{"formula": "Sr2RhTaO6", "sg": "I4/m, No. 87", "xc": "r²SCAN", "electron density of states mass [m_e]": 2.0, "effective density of conduction states at 300 K [per cm³]": 7.3e+19, "distance to the next conduction band [eV]": 0.17, "hole mass [m_e]": 2.3, "hole density of states mass [m_e]": 8.9, "effective density of valence states at 300 K [per cm³]": 6.7e+20}
{"formula": "SnV2(P2O7)2", "sg": "P1", "xc": "r2SCAN+U shifted to the HSE06 gap", "refractive index at 589 nm (at 38° from b)": 1.76, "refractive index at 589 nm (at 52° from a)": 1.80, "refractive index at 589 nm (at 47° from c)": 1.83}
{"formula": "ScCo4P2", "sg": "P42/mnm, No. 136", "xc": "r²SCAN", "width of hyperbolic range [eV]": 0.00, "mean interband ε2 from 800 to 2500 nm": 43}
{"formula": "CaIrIn6", "sg": "P4/mmm", "case": "193Ir Mössbauer spectrum", "xc": "r²SCAN", "isomer shift against Ir metal (Ir) [mm/s]": -0.31}